Computed values

A neutral As-on-Al antisite defect (next to 3 As and 1 P) in Al$_{2}$As$_{2}$GaP (space group P3m1) (periodic cell with 24 atoms) was studied in r²SCAN, where its average nearest-neighbor outward relaxation at the defect site equals 0.139 angstrom and its largest displacement of a host atom equals 0.194 angstrom.
Within GGA-PBEsol, a neutral In-on-Y antisite in YSc2InN4 (space group R3m) (32-atom cell) is found to have an average nearest-neighbor outward relaxation at the defect site of 0.003 angstrom and a largest displacement of a host atom of 0.034 angstrom.
A neutral Sb vacancy (site 2 of 3) in GeBiSb3Te7 (space group P3m1) (36-atom cell) was studied in r2SCAN+rVV10, where its average nearest-neighbor outward relaxation at the defect site equals 0.007 angstrom and its largest displacement of a host atom equals 0.206 angstrom.
A neutral O vacancy in AlO$_{3}$Ti (space group R3c) (periodic cell with 40 atoms) was studied in GGA-PBEsol, where its average nearest-neighbor outward relaxation at the defect site equals -0.129 angstrom and its largest displacement of a host atom equals 0.317 angstrom.
Within GGA-PBEsol, a neutral Si vacancy in LaPt$_{2}$Si (space group R$\bar{3}$m) (periodic cell with 32 atoms) is found to have an average nearest-neighbor outward relaxation at the defect site of 0.003 angstrom and a largest displacement of a host atom of 0.119 angstrom.
Within GGA-PBEsol, a neutral Sb-on-Te antisite (site 1 of 4) in SnGeSb4Te8 (space group P-1) (28-atom cell) is found to have an average nearest-neighbor outward relaxation at the defect site of -0.060 angstrom and a largest displacement of a host atom of 0.104 angstrom.
A neutral N vacancy (site 1 of 6) in AlIn$_{7}$N$_{8}$ (space group Cm) (periodic cell with 32 atoms) was studied in r²SCAN, where its average nearest-neighbor outward relaxation at the defect site equals 0.021 angstrom and its largest displacement of a host atom equals 0.454 angstrom.
Within GGA-PBE, a neutral In-on-P antisite in InAl2PAs2 (space group Cm) (30-atom cell) is found to have an average nearest-neighbor outward relaxation at the defect site of 0.203 angstrom and a largest displacement of a host atom of 0.278 angstrom.
Within LDA, a neutral P vacancy (site 1 of 2) in AsGa$_{2}$P (space group R3m) (periodic cell with 32 atoms) is found to have an average nearest-neighbor outward relaxation at the defect site of -0.131 angstrom and a largest displacement of a host atom of 0.554 angstrom.
Within GGA-PBE, a neutral Ge vacancy in Ge2Si3O10 (space group C2) (30-atom cell) is found to have an average nearest-neighbor outward relaxation at the defect site of -0.340 angstrom and a largest displacement of a host atom of 1.279 angstrom.
A neutral Cu vacancy in Ba$_{2}$Cu$_{2}$LaO$_{8}$Ta (space group P4/mmm) (periodic cell with 28 atoms) was studied in r²SCAN, where its average nearest-neighbor outward relaxation at the defect site equals 0.157 angstrom and its largest displacement of a host atom equals 0.174 angstrom.
Within LDA, a neutral In-on-Ga antisite defect (site 1 of 2) in AlGa$_{2}$InS$_{6}$ (space group R3) (periodic cell with 30 atoms) is found to have an average nearest-neighbor outward relaxation at the defect site of 0.107 angstrom and a largest displacement of a host atom of 0.138 angstrom.
A neutral In-on-Al antisite in CdInAlO4 (space group R3m) (28-atom cell) was studied in GGA-PBEsol, where its average nearest-neighbor outward relaxation at the defect site equals 0.186 angstrom and its largest displacement of a host atom equals 0.316 angstrom.
A neutral Hf vacancy in dihafnium silicide (Hf$_{2}$Si) (space group I4/mcm) (periodic cell with 24 atoms) was studied in LDA, where its average nearest-neighbor outward relaxation at the defect site equals -0.002 angstrom and its largest displacement of a host atom equals 0.156 angstrom.
A neutral Ga-on-In antisite in Cd2In3GaO8 (space group R-3m) (28-atom cell) was studied in GGA-PBEsol, where its average nearest-neighbor outward relaxation at the defect site equals -0.130 angstrom and its largest displacement of a host atom equals 0.138 angstrom.
Within r2SCAN+rVV10, a neutral Sn vacancy in Ge$_{3}$SSe$_{3}$Sn (space group Pm) (periodic cell with 32 atoms) is found to have an average nearest-neighbor outward relaxation at the defect site of -0.081 angstrom and a largest displacement of a host atom of 0.193 angstrom.